Relaxed structures from a DFT study of an adlayer of atomic O on Al/Cu-terminated θ-CuAl2(101)

They can include metastable forms and reference structures, such as a clean host or a free molecule. Learned potentials proposed many of the starting structures, and made any amorphous part.

A slab (Al48Cu24O9), relaxed in rev-vdW-DF2 with the first 30 atoms held:
81
Lattice="12.0884 0 0 -3.0221 11.6434 0 0 0 20" pbc="T T F"
Al 3.979 2.763 6
Al 10.023 2.763 6
Al 0.957 6.644 6
Al 7.001 6.644 6
Al -2.065 10.525 6
Al 3.979 10.525 6
Cu 0 1.254 6.348
Cu 6.044 1.254 6.348
Cu 3.022 5.135 6.348
Cu 9.066 5.135 6.348
Cu 0 9.016 6.348
Cu 6.044 9.016 6.348
Al 0.957 3.626 6.696
Al 7.001 3.626 6.696
Al 3.979 7.507 6.696
Al 10.023 7.507 6.696
Al 0.957 11.388 6.696
Al 7.001 11.388 6.696
Al 2.065 1.235 7.896
Al 8.11 1.235 7.896
Al -0.957 5.116 7.896
Al 5.088 5.116 7.896
Al 2.065 8.997 7.896
Al 8.11 8.997 7.896
Cu 3.022 3.607 8.244
Cu 9.066 3.607 8.244
Cu 0 7.488 8.244
Cu 6.044 7.488 8.244
Cu 3.022 11.369 8.244
Cu 9.066 11.369 8.244
Al 5.058 9.823 8.544
Al 11.232 2.121 8.558
Al 2.028 5.982 8.571
Al 8.039 5.97 8.589
Al -0.982 9.815 8.564
Al 5.151 2.159 8.667
Al 10.062 7.399 9.736
Al 3.946 7.499 9.696
Al 7.045 11.147 9.744
Al 0.97 11.349 9.716
Al 1.024 3.627 9.75
Al 7.114 3.717 9.896
Cu 9.253 1.819 9.977
Cu 5.842 5.87 10.083
Cu 3.014 9.89 10.14
Cu 2.996 2.03 10.188
Cu -0.04 5.889 10.165
Cu 9.055 9.702 10.15
Al 7.032 8.133 10.411
Al 1.047 8.221 10.435
Al 0.953 0.317 10.549
Al 7.134 0.494 10.498
Al 9.916 4.275 10.546
Al 4.044 4.244 10.861
O 8.163 4.09 11.521
Al -0.973 9.63 11.582
Al 5.045 9.582 11.594
Cu 9.141 0.08 11.989
Cu 3.054 0.308 11.984
O 0.092 1.049 11.99
O 6.653 1.487 12.01
Al 10.775 2.147 12.029
Cu -0.034 4.18 11.954
Cu 9.115 8.09 11.993
Cu 3.01 8.33 12.005
Al 4.842 1.875 12.136
O 3.248 5.28 12.198
Al 1.702 6.242 12.237
Al 4.643 6.606 12.271
Al 1.479 2.283 12.395
Al -1.251 6.383 12.445
Al 7.619 9.91 12.396
Al 1.61 10.226 12.356
Al 7.884 2.618 12.765
Cu 5.421 3.971 13.016
Al 7.699 5.312 13.015
O 9.394 1.79 13.085
O 6.092 6.037 13.079
O 9.175 6.274 13.071
O 0.264 6 13.255
O 7.334 3.808 13.914

A slab (Al48Cu24O9), relaxed in rev-vdW-DF2 with the first 30 atoms held:
81
Lattice="12.0884 0 0 -3.0221 11.6434 0 0 0 20" pbc="T T F"
Al 3.979 2.763 6
Al 10.023 2.763 6
Al 0.957 6.644 6
Al 7.001 6.644 6
Al -2.065 10.525 6
Al 3.979 10.525 6
Cu 0 1.254 6.348
Cu 6.044 1.254 6.348
Cu 3.022 5.135 6.348
Cu 9.066 5.135 6.348
Cu 0 9.016 6.348
Cu 6.044 9.016 6.348
Al 0.957 3.626 6.696
Al 7.001 3.626 6.696
Al 3.979 7.507 6.696
Al 10.023 7.507 6.696
Al 0.957 11.388 6.696
Al 7.001 11.388 6.696
Al 2.065 1.235 7.896
Al 8.11 1.235 7.896
Al -0.957 5.116 7.896
Al 5.088 5.116 7.896
Al 2.065 8.997 7.896
Al 8.11 8.997 7.896
Cu 3.022 3.607 8.244
Cu 9.066 3.607 8.244
Cu 0 7.488 8.244
Cu 6.044 7.488 8.244
Cu 3.022 11.369 8.244
Cu 9.066 11.369 8.244
Al 11.091 2.039 8.578
Al 5.034 2.081 8.569
Al 2.069 5.988 8.559
Al 8.07 5.973 8.623
Al -0.983 9.838 8.565
Al 5.059 9.828 8.557
Al 7.03 3.54 9.62
Al 0.968 3.586 9.721
Al 10.081 7.411 9.749
Al 4.02 7.476 9.742
Al 7.001 11.257 9.744
Al 0.93 11.394 9.712
Cu 9.034 9.716 10.124
Cu 2.888 2.035 10.183
Cu 9.044 1.984 10.168
Cu 0.04 5.884 10.162
Cu 5.964 5.868 10.159
Cu 2.925 9.857 10.157
Al 10.278 4.154 10.364
Al 7.02 8.111 10.415
Al 0.884 0.409 10.514
Al 7.071 0.449 10.539
Al 1.033 8.145 10.479
Al 3.75 4.392 10.704
Al 5.057 9.613 11.534
Cu 5.878 4.102 11.74
Al 4.783 1.908 11.907
O 0.134 8.883 11.91
Al -1.342 9.879 11.903
Cu 9.15 0.067 12.014
Cu 2.989 0.358 12.016
O -0.007 1.057 11.981
Cu 0.05 4.152 12.032
Cu 9.008 8.055 11.955
Cu 3.095 8.305 11.996
O 6.492 1.299 12.129
Al 10.717 2.192 12.171
O 3.207 5.242 12.263
Al 1.71 6.281 12.348
Al 7.919 2.422 12.449
Al -1.34 6.234 12.369
Al 4.64 6.514 12.446
Al 1.473 10.144 12.352
Al 1.421 2.205 12.506
Al 7.623 9.913 12.451
O 7.42 3.961 13.084
Al 7.499 5.704 13.09
O 9.132 6.335 13.107
O 9.357 1.749 13.228
O 0.188 5.986 13.228
O 5.987 6.384 13.543

A slab (Al48Cu24O12), relaxed in rev-vdW-DF2 with the first 30 atoms held:
84
Lattice="12.0884 0 0 -3.0221 11.6434 0 0 0 20" pbc="T T F"
Al 3.979 2.763 6
Al 10.023 2.763 6
Al 0.957 6.644 6
Al 7.001 6.644 6
Al -2.065 10.525 6
Al 3.979 10.525 6
Cu 0 1.254 6.348
Cu 6.044 1.254 6.348
Cu 3.022 5.135 6.348
Cu 9.066 5.135 6.348
Cu 0 9.016 6.348
Cu 6.044 9.016 6.348
Al 0.957 3.626 6.696
Al 7.001 3.626 6.696
Al 3.979 7.507 6.696
Al 10.023 7.507 6.696
Al 0.957 11.388 6.696
Al 7.001 11.388 6.696
Al 2.065 1.235 7.896
Al 8.11 1.235 7.896
Al -0.957 5.116 7.896
Al 5.088 5.116 7.896
Al 2.065 8.997 7.896
Al 8.11 8.997 7.896
Cu 3.022 3.607 8.244
Cu 9.066 3.607 8.244
Cu 0 7.488 8.244
Cu 6.044 7.488 8.244
Cu 3.022 11.369 8.244
Cu 9.066 11.369 8.244
Al 7.941 5.849 8.485
Al 5.019 2.062 8.587
Al 11.076 2.051 8.607
Al 1.984 5.948 8.63
Al -0.942 9.843 8.585
Al 5.105 9.872 8.558
Al 0.931 3.566 9.689
Al 6.96 3.551 9.704
Al 3.975 7.448 9.693
Al 0.999 11.287 9.735
Al 10.018 7.449 9.778
Al 7.007 11.316 9.762
Cu 2.954 2.023 10.127
Cu 9.005 2.026 10.141
Cu 5.874 5.858 10.07
Cu 3.067 9.774 10.116
Cu 9.165 9.878 10.101
Cu -0.157 5.859 10.181
Al 7.336 8.184 10.334
Al 6.93 0.652 10.476
Al 3.969 4.402 10.514
Al 0.99 0.594 10.631
Al 1.188 8.082 10.594
Al 10.12 4.231 10.693
O 8.606 6.998 10.922
Al 5.143 9.885 11.634
O 6.404 8.579 11.818
Al -1.081 9.91 11.815
Cu 3.241 0.303 11.972
Cu 9.047 0.365 12.018
Cu 6.078 4.456 11.966
O -0.075 8.425 11.961
O -0.078 0.75 12.142
Cu 0.216 4.25 12.06
O 3.084 4.684 12.143
Cu 3.304 8.288 12.053
O 8.959 4.521 12.167
Al 8.174 10.718 12.34
Al 2.416 2.978 12.39
Al 5.477 7.094 12.375
Al 2.364 10.659 12.384
Al 8.32 2.857 12.487
Al 8.492 6.199 12.548
Al 2.3 6.25 12.543
Al 11.21 2.269 12.577
Al -0.619 6.808 12.578
Al 5.352 1.725 12.736
O 6.655 2.87 13.105
O 6.821 6.187 13.105
O 3.701 2.099 13.232
O 9.617 1.949 13.287
O 0.737 5.949 13.301
O 9.882 6.986 13.347
Cu 9.295 8.912 13.335

A slab (Al48Cu24O12), relaxed in rev-vdW-DF2 with the first 30 atoms held:
84
Lattice="12.0884 0 0 -3.0221 11.6434 0 0 0 20" pbc="T T F"
Al 3.979 2.763 6
Al 10.023 2.763 6
Al 0.957 6.644 6
Al 7.001 6.644 6
Al -2.065 10.525 6
Al 3.979 10.525 6
Cu 0 1.254 6.348
Cu 6.044 1.254 6.348
Cu 3.022 5.135 6.348
Cu 9.066 5.135 6.348
Cu 0 9.016 6.348
Cu 6.044 9.016 6.348
Al 0.957 3.626 6.696
Al 7.001 3.626 6.696
Al 3.979 7.507 6.696
Al 10.023 7.507 6.696
Al 0.957 11.388 6.696
Al 7.001 11.388 6.696
Al 2.065 1.235 7.896
Al 8.11 1.235 7.896
Al -0.957 5.116 7.896
Al 5.088 5.116 7.896
Al 2.065 8.997 7.896
Al 8.11 8.997 7.896
Cu 3.022 3.607 8.244
Cu 9.066 3.607 8.244
Cu 0 7.488 8.244
Cu 6.044 7.488 8.244
Cu 3.022 11.369 8.244
Cu 9.066 11.369 8.244
Al 5.038 2.067 8.592
Al 11.11 2.081 8.555
Al 8.031 5.92 8.575
Al 2.027 5.98 8.617
Al 5.044 9.82 8.574
Al -0.946 9.862 8.588
Al 0.921 3.607 9.629
Al 10.009 7.459 9.634
Al 6.964 11.329 9.622
Al 6.993 3.527 9.71
Al 3.979 7.433 9.745
Al 0.958 11.341 9.748
Cu 9.117 2.036 10.094
Cu 2.952 2.066 10.146
Cu 3 9.797 10.12
Cu 9.056 9.823 10.081
Cu 5.933 5.851 10.178
Cu -0.08 6.001 10.159
Al 7.107 0.51 10.377
Al 7.295 7.967 10.434
Al 10.133 4.366 10.536
Al 1.039 0.483 10.591
Al 3.962 4.403 10.619
Al 1.137 8.196 10.689
Al 5.278 2.022 11.665
Al 5.562 9.705 11.747
Cu 0.125 4.498 11.932
Cu 9.237 8.328 11.917
Cu 3.289 0.598 12.046
Cu 8.944 0.553 12.003
O 11.865 0.721 11.985
O 9.031 4.646 12.006
Cu 6.166 4.213 12.064
O -0.029 8.602 12.133
Cu 3.38 8.567 12.092
O 2.885 4.521 12.171
Al 8.312 2.993 12.331
Al 2.342 10.941 12.274
Al 5.501 6.843 12.449
Al 8.37 10.682 12.421
Al 2.251 2.806 12.468
Al -0.806 10.192 12.455
Al 11.24 2.277 12.565
Al -0.519 6.919 12.63
Al 2.431 6.165 12.728
Al 8.442 6.157 12.691
O 6.683 10.555 12.886
O 9.622 2.168 13.237
O 0.637 3.02 13.184
O -2.367 9.925 13.244
O 6.816 6.026 13.316
O 3.917 6.92 13.265
O 9.925 6.923 13.257
O 0.845 6.168 13.423

A slab (Al48Cu24O12), relaxed in rev-vdW-DF2 with the first 30 atoms held:
84
Lattice="12.0884 0 0 -3.0221 11.6434 0 0 0 20" pbc="T T F"
Al 3.979 2.763 6
Al 10.023 2.763 6
Al 0.957 6.644 6
Al 7.001 6.644 6
Al -2.065 10.525 6
Al 3.979 10.525 6
Cu 0 1.254 6.348
Cu 6.044 1.254 6.348
Cu 3.022 5.135 6.348
Cu 9.066 5.135 6.348
Cu 0 9.016 6.348
Cu 6.044 9.016 6.348
Al 0.957 3.626 6.696
Al 7.001 3.626 6.696
Al 3.979 7.507 6.696
Al 10.023 7.507 6.696
Al 0.957 11.388 6.696
Al 7.001 11.388 6.696
Al 2.065 1.235 7.896
Al 8.11 1.235 7.896
Al -0.957 5.116 7.896
Al 5.088 5.116 7.896
Al 2.065 8.997 7.896
Al 8.11 8.997 7.896
Cu 3.022 3.607 8.244
Cu 9.066 3.607 8.244
Cu 0 7.488 8.244
Cu 6.044 7.488 8.244
Cu 3.022 11.369 8.244
Cu 9.066 11.369 8.244
Al 7.939 5.849 8.485
Al 5.032 2.065 8.6
Al 11.093 2.065 8.607
Al 2.004 5.946 8.633
Al -0.968 9.838 8.568
Al 5.093 9.86 8.55
Al 6.983 3.543 9.714
Al 0.955 3.575 9.711
Al 3.982 7.429 9.708
Al 10.006 7.453 9.735
Al 0.932 11.3 9.699
Al 7.002 11.303 9.744
Cu 9.01 2.006 10.122
Cu 5.875 5.827 10.083
Cu 3.07 9.779 10.117
Cu 9.141 9.897 10.104
Cu 2.982 2.033 10.154
Cu -0.135 5.882 10.166
Al 7.311 8.205 10.323
Al 6.962 0.606 10.537
Al 0.903 0.654 10.582
Al 10.146 4.266 10.61
Al 4.01 4.36 10.619
Al 1.181 8.089 10.583
O 8.609 7.049 10.902
Al 5.159 9.884 11.675
O 6.391 8.553 11.826
Al -1.114 9.918 11.773
O -0.114 8.434 11.921
Cu 3.049 0.327 12.007
Cu 9.062 0.386 12.023
O 5.929 0.727 12.09
O -0.131 0.809 12.133
Cu 0.15 4.316 12.068
Cu 6.183 4.328 12.051
O 9.063 4.595 12.103
Cu 3.272 8.342 12.091
O 2.998 4.701 12.167
Al 5.443 7.062 12.341
Al 2.138 10.652 12.335
Al 8.174 10.755 12.348
Al 5.062 2.276 12.369
Al 2.231 3.025 12.389
Al 8.241 2.984 12.371
Al 11.127 2.325 12.544
Al 8.501 6.232 12.506
Al 2.264 6.285 12.552
Al -0.642 6.838 12.583
O 6.812 6.131 13.026
O 3.492 2.041 13.188
O 9.505 2.033 13.222
O 0.706 6 13.334
O 9.856 7.034 13.344
Cu 9.285 8.953 13.345

A slab (Al48Cu24O12), relaxed in rev-vdW-DF2 with the first 30 atoms held:
84
Lattice="12.0884 0 0 -3.0221 11.6434 0 0 0 20" pbc="T T F"
Al 3.979 2.763 6
Al 10.023 2.763 6
Al 0.957 6.644 6
Al 7.001 6.644 6
Al -2.065 10.525 6
Al 3.979 10.525 6
Cu 0 1.254 6.348
Cu 6.044 1.254 6.348
Cu 3.022 5.135 6.348
Cu 9.066 5.135 6.348
Cu 0 9.016 6.348
Cu 6.044 9.016 6.348
Al 0.957 3.626 6.696
Al 7.001 3.626 6.696
Al 3.979 7.507 6.696
Al 10.023 7.507 6.696
Al 0.957 11.388 6.696
Al 7.001 11.388 6.696
Al 2.065 1.235 7.896
Al 8.11 1.235 7.896
Al -0.957 5.116 7.896
Al 5.088 5.116 7.896
Al 2.065 8.997 7.896
Al 8.11 8.997 7.896
Cu 3.022 3.607 8.244
Cu 9.066 3.607 8.244
Cu 0 7.488 8.244
Cu 6.044 7.488 8.244
Cu 3.022 11.369 8.244
Cu 9.066 11.369 8.244
Al 2.054 5.933 8.528
Al -0.934 9.907 8.537
Al 5.011 2.065 8.597
Al 11.095 2.099 8.579
Al 5.034 9.85 8.55
Al 8.023 5.89 8.736
Al 6.957 3.502 9.694
Al 0.916 3.62 9.738
Al 4.076 7.457 9.711
Al 6.923 11.363 9.692
Al 0.958 11.368 9.795
Al -1.891 7.546 9.864
Cu 2.911 2.093 10.112
Cu 5.869 5.769 10.077
Cu 9.025 2.151 10.235
Cu 0.079 5.979 10.232
Cu 9.024 9.784 10.161
Al 1.504 7.902 10.347
Cu 2.974 9.89 10.25
Al 7.02 0.614 10.363
Al 10.204 4.399 10.402
O 9.082 6.077 10.452
Al 7.011 8.372 10.509
Al 0.743 0.743 10.579
Al 3.9 4.402 10.584
Al -0.973 9.973 11.403
Al 5.13 9.909 11.588
Cu 2.865 0.504 11.9
Cu 8.831 0.463 12.047
Cu 5.948 4.392 12.032
Cu 3.418 8.237 12.035
O 11.781 0.9 12.108
Cu 0.013 4.396 12.113
O 7.174 7.344 12.106
O 2.955 4.697 12.161
Al 8.549 6.194 12.245
Al 5.371 6.866 12.321
Al 10.881 2.433 12.407
Al 2.12 3.075 12.414
Al 7.919 10.906 12.374
Al 2.223 6.285 12.537
Al -0.479 7.182 12.542
Cu 9.114 8.912 12.488
O 0.09 8.966 12.53
Al 1.722 9.938 12.537
Al 7.964 2.903 12.707
O 8.044 4.645 12.808
O 9.888 7.1 12.969
O 6.265 2.551 13.133
Al 4.903 1.489 13.276
O 9.385 2.045 13.301
O 3.265 2.079 13.338
O 0.675 6.129 13.357
O 1.902 11.422 13.431

A slab (Al48Cu24O15), relaxed in rev-vdW-DF2 with the first 30 atoms held:
87
Lattice="12.0884 0 0 -3.0221 11.6434 0 0 0 20" pbc="T T F"
Al 3.979 2.763 6
Al 10.023 2.763 6
Al 0.957 6.644 6
Al 7.001 6.644 6
Al -2.065 10.525 6
Al 3.979 10.525 6
Cu 0 1.254 6.348
Cu 6.044 1.254 6.348
Cu 3.022 5.135 6.348
Cu 9.066 5.135 6.348
Cu 0 9.016 6.348
Cu 6.044 9.016 6.348
Al 0.957 3.626 6.696
Al 7.001 3.626 6.696
Al 3.979 7.507 6.696
Al 10.023 7.507 6.696
Al 0.957 11.388 6.696
Al 7.001 11.388 6.696
Al 2.065 1.235 7.896
Al 8.11 1.235 7.896
Al -0.957 5.116 7.896
Al 5.088 5.116 7.896
Al 2.065 8.997 7.896
Al 8.11 8.997 7.896
Cu 3.022 3.607 8.244
Cu 9.066 3.607 8.244
Cu 0 7.488 8.244
Cu 6.044 7.488 8.244
Cu 3.022 11.369 8.244
Cu 9.066 11.369 8.244
Al 5.018 9.799 8.548
Al 5.037 2.049 8.587
Al 11.1 2.074 8.56
Al 1.971 5.933 8.599
Al 8.029 5.948 8.592
Al -1.009 9.842 8.627
Al 0.934 3.543 9.637
Al 6.965 3.572 9.606
Al 9.974 7.445 9.643
Al 6.98 11.309 9.605
Al 3.919 7.399 9.662
Al 0.957 11.307 9.724
Cu 9.076 2.071 10.092
Cu 2.963 9.763 10.098
Cu 8.963 9.812 10.128
Cu 3.018 2.02 10.157
Cu 5.95 5.93 10.16
Cu -0.107 5.99 10.171
Al 7.32 0.284 10.376
Al 4.007 4.393 10.543
Al 1.146 0.432 10.589
Al 10.135 4.331 10.567
Al 7.101 8.202 10.57
Al 1.012 8.278 10.561
Al 5.625 1.931 11.779
Cu 9.298 0.546 11.877
Cu 0.216 4.439 11.897
Cu 6.176 4.413 11.94
Cu 9.302 8.324 11.938
O -0.052 0.715 12.027
Cu 3.195 8.324 11.961
Cu 3.553 0.608 12.1
O 8.994 4.582 12.05
O 5.974 8.492 12.06
O 0.049 8.606 12.147
O 3.055 4.451 12.191
Al 2.563 10.912 12.288
Al 2.442 2.739 12.511
Al 8.525 2.88 12.453
Al 8.502 10.691 12.516
Al 5.584 6.801 12.57
Al -0.418 6.897 12.593
Al -0.604 10.233 12.579
Al 11.461 2.254 12.695
Al 5.42 10.04 12.713
Al 2.539 6.021 12.829
Al 8.549 6.122 12.77
O 6.808 2.783 12.872
O 0.85 3.031 13.24
O 3.964 6.911 13.273
O 10.035 6.905 13.255
O -2.197 9.932 13.265
O 3.781 10.083 13.29
O 6.906 10.797 13.251
O 9.863 2.197 13.366
O 0.932 6.14 13.416
O 6.949 6.099 13.423

A slab (Al48Cu24O15), relaxed in rev-vdW-DF2 with the first 30 atoms held:
87
Lattice="12.0884 0 0 -3.0221 11.6434 0 0 0 20" pbc="T T F"
Al 3.979 2.763 6
Al 10.023 2.763 6
Al 0.957 6.644 6
Al 7.001 6.644 6
Al -2.065 10.525 6
Al 3.979 10.525 6
Cu 0 1.254 6.348
Cu 6.044 1.254 6.348
Cu 3.022 5.135 6.348
Cu 9.066 5.135 6.348
Cu 0 9.016 6.348
Cu 6.044 9.016 6.348
Al 0.957 3.626 6.696
Al 7.001 3.626 6.696
Al 3.979 7.507 6.696
Al 10.023 7.507 6.696
Al 0.957 11.388 6.696
Al 7.001 11.388 6.696
Al 2.065 1.235 7.896
Al 8.11 1.235 7.896
Al -0.957 5.116 7.896
Al 5.088 5.116 7.896
Al 2.065 8.997 7.896
Al 8.11 8.997 7.896
Cu 3.022 3.607 8.244
Cu 9.066 3.607 8.244
Cu 0 7.488 8.244
Cu 6.044 7.488 8.244
Cu 3.022 11.369 8.244
Cu 9.066 11.369 8.244
Al 11.054 2.042 8.567
Al 5.029 2.072 8.625
Al 2.006 5.95 8.562
Al 8.026 5.925 8.605
Al -1.041 9.821 8.586
Al 5 9.819 8.599
Al 0.929 3.55 9.601
Al 3.947 7.416 9.633
Al 9.979 7.427 9.592
Al 0.917 11.309 9.647
Al 7.008 3.559 9.673
Al 6.962 11.302 9.687
Cu 8.993 2.022 10.117
Cu 2.936 2.057 10.128
Cu -0.014 5.96 10.129
Cu 5.987 5.903 10.168
Cu 2.922 9.822 10.165
Cu 8.979 9.769 10.171
Al 10.18 4.303 10.373
Al 1.086 0.408 10.533
Al 7.046 8.255 10.473
Al 7.166 0.4 10.615
Al 4.131 4.363 10.622
Al 1.063 8.212 10.565
Cu 0.055 4.372 11.824
Cu 3.24 0.515 11.919
Cu 9.257 8.131 11.882
Cu 3.325 8.297 11.92
O 0.005 0.676 12.038
Cu 6.551 4.294 11.966
Cu 9.308 0.73 12.092
O 6.072 0.758 12.113
O 2.993 4.592 12.103
O -0.051 8.434 12.053
O 6.095 8.465 12.053
Al 8.786 3.102 12.416
Al 5.375 2.353 12.533
Al 2.399 2.923 12.478
Al 11.389 2.206 12.649
Al -0.386 6.727 12.595
Al 5.7 6.754 12.563
Al 8.645 10.635 12.571
Al 2.59 10.712 12.589
Al 5.571 10.034 12.692
Al -0.5 9.948 12.819
Al 2.552 6.104 12.892
Al 8.66 5.584 13.117
O 9.997 6.731 13.128
O 3.772 2.11 13.228
O 0.783 3.04 13.173
O 4.063 6.898 13.233
O 0.973 10.755 13.275
O 7.026 10.828 13.264
O 3.975 9.969 13.362
O 7.057 6.137 13.472
O -2.089 9.99 13.464
O 0.995 6.283 13.574

A slab (Al48Cu24O15), relaxed in rev-vdW-DF2 with the first 30 atoms held:
87
Lattice="12.0884 0 0 -3.0221 11.6434 0 0 0 20" pbc="T T F"
Al 3.979 2.763 6
Al 10.023 2.763 6
Al 0.957 6.644 6
Al 7.001 6.644 6
Al -2.065 10.525 6
Al 3.979 10.525 6
Cu 0 1.254 6.348
Cu 6.044 1.254 6.348
Cu 3.022 5.135 6.348
Cu 9.066 5.135 6.348
Cu 0 9.016 6.348
Cu 6.044 9.016 6.348
Al 0.957 3.626 6.696
Al 7.001 3.626 6.696
Al 3.979 7.507 6.696
Al 10.023 7.507 6.696
Al 0.957 11.388 6.696
Al 7.001 11.388 6.696
Al 2.065 1.235 7.896
Al 8.11 1.235 7.896
Al -0.957 5.116 7.896
Al 5.088 5.116 7.896
Al 2.065 8.997 7.896
Al 8.11 8.997 7.896
Cu 3.022 3.607 8.244
Cu 9.066 3.607 8.244
Cu 0 7.488 8.244
Cu 6.044 7.488 8.244
Cu 3.022 11.369 8.244
Cu 9.066 11.369 8.244
Al 11.065 2.045 8.575
Al 5.009 2.063 8.586
Al 2.026 5.933 8.567
Al 8.088 5.968 8.566
Al -1.022 9.834 8.613
Al 5.036 9.833 8.57
Al 0.945 3.51 9.641
Al 6.96 3.56 9.648
Al 3.929 7.446 9.617
Al 6.979 11.308 9.649
Al 10.006 7.44 9.69
Al 0.94 11.334 9.657
Cu 8.977 2.045 10.117
Cu -0.008 5.905 10.077
Cu 5.988 5.968 10.123
Cu 2.979 9.829 10.092
Cu 2.927 1.996 10.163
Cu 9.015 9.778 10.172
Al 7.122 0.482 10.497
Al 10.32 4.147 10.483
Al 1.09 8.209 10.492
Al 1.046 0.431 10.625
Al 4.09 4.23 10.595
Al 6.931 8.468 10.555
Al 8.216 6.063 11.484
Cu 9.241 0.588 11.932
Cu 0.224 4.401 11.931
O 9.197 4.616 11.915
Cu 3.112 8.366 11.928
Cu 3.284 0.426 12.004
O 6.117 0.827 12.008
O 2.89 4.569 12.042
Cu 6.196 4.603 11.976
Cu 9.211 8.099 12.032
O 0.055 8.559 12.016
O -0.113 0.646 12.116
O 5.868 8.466 12.133
Al -0.671 6.9 12.301
Al 5.274 6.772 12.407
Al -0.824 10.062 12.367
Al 2.375 10.83 12.359
Al 8.406 10.599 12.514
Al 5.498 2.368 12.62
Al 2.539 2.861 12.57
Al 8.599 3.039 12.552
Al 2.271 6.13 12.623
Al -0.546 2.21 12.802
Al 5.311 10.032 12.755
O 6.97 3.183 13.21
O 0.625 6.076 13.216
O 3.717 6.932 13.237
O 0.94 2.97 13.302
O -2.329 9.732 13.257
O 3.667 10.048 13.307
O 6.81 10.787 13.261
O 3.933 2.143 13.367
O 9.927 2.278 13.404

A slab (Al48Cu24O18), relaxed in rev-vdW-DF2 with the first 30 atoms held:
90
Lattice="12.0884 0 0 -3.0221 11.6434 0 0 0 20" pbc="T T F"
Al 3.979 2.763 6
Al 10.023 2.763 6
Al 0.957 6.644 6
Al 7.001 6.644 6
Al -2.065 10.525 6
Al 3.979 10.525 6
Cu 0 1.254 6.348
Cu 6.044 1.254 6.348
Cu 3.022 5.135 6.348
Cu 9.066 5.135 6.348
Cu 0 9.016 6.348
Cu 6.044 9.016 6.348
Al 0.957 3.626 6.696
Al 7.001 3.626 6.696
Al 3.979 7.507 6.696
Al 10.023 7.507 6.696
Al 0.957 11.388 6.696
Al 7.001 11.388 6.696
Al 2.065 1.235 7.896
Al 8.11 1.235 7.896
Al -0.957 5.116 7.896
Al 5.088 5.116 7.896
Al 2.065 8.997 7.896
Al 8.11 8.997 7.896
Cu 3.022 3.607 8.244
Cu 9.066 3.607 8.244
Cu 0 7.488 8.244
Cu 6.044 7.488 8.244
Cu 3.022 11.369 8.244
Cu 9.066 11.369 8.244
Al 4.974 2.037 8.582
Al 11.018 2.036 8.581
Al 1.952 5.918 8.581
Al 7.996 5.918 8.582
Al -1.07 9.799 8.582
Al 4.975 9.8 8.582
Al 0.905 3.514 9.572
Al 6.949 3.514 9.574
Al 3.927 7.396 9.573
Al 9.971 7.396 9.573
Al 0.905 11.276 9.575
Al 6.95 11.277 9.575
Cu 2.946 2.065 10.177
Cu 8.99 2.063 10.176
Cu -0.076 5.946 10.177
Cu 5.967 5.944 10.176
Cu 2.946 9.826 10.176
Cu 8.99 9.825 10.176
Al 1.072 0.466 10.53
Al 7.115 0.466 10.53
Al 4.091 4.349 10.531
Al 10.138 4.346 10.53
Al 1.073 8.228 10.53
Al 7.117 8.226 10.529
Cu 3.389 0.486 11.839
Cu 9.435 0.485 11.838
Cu 0.365 4.364 11.834
Cu 6.412 4.366 11.837
Cu 3.393 8.248 11.838
Cu 9.438 8.246 11.837
O 0.073 0.72 12.087
O 6.115 0.721 12.088
O 3.092 4.603 12.089
O 9.138 4.601 12.088
O 0.074 8.482 12.087
O 6.117 8.481 12.086
Al 2.741 2.886 12.608
Al 8.786 2.885 12.606
Al -0.274 6.765 12.61
Al 5.769 6.765 12.609
Al 2.743 10.647 12.607
Al 8.789 10.646 12.607
Al -0.361 2.203 12.923
Al 5.682 2.204 12.925
Al 2.664 6.085 12.93
Al 8.71 6.084 12.928
Al -0.359 9.963 12.927
Al 5.685 9.964 12.924
O 1.101 3.069 13.265
O 7.146 3.068 13.263
O 4.13 6.949 13.264
O 10.174 6.949 13.264
O 1.104 10.83 13.264
O 7.149 10.828 13.263
O 4.112 2.379 13.565
O 10.156 2.375 13.563
O 1.097 6.268 13.573
O 7.141 6.263 13.568
O -1.929 10.139 13.565
O 4.115 10.139 13.563
